CoNiZn6 (#139); r2SCAN; formation energy -0.06 eV atom⁻¹
NbV2S (#63); r2SCAN; formation energy -0.63 eV atom⁻¹
Mn12O5F19 (#1); r²SCAN+U; formation energy -2.66 eV atom⁻¹
Cr2NiB2 (#127); r2SCAN; formation energy -0.34 eV atom⁻¹